Computed values

With PBEsol on r2SCAN geometries, we obtain for one impact of a neutral 15 eV He atom on clean (100)-oriented tungsten surface (incident along the normal, on a line that passes 0.93 Å from W at the top and 1.44 Å from W 1.5 Å below the top, slab at 0 K, at the moment of the greatest force on the projectile) (remark: not checked against measurements; one trajectory, not a mean) a potential energy referenced to the undisturbed surface and a distant projectile of 10.18 eV.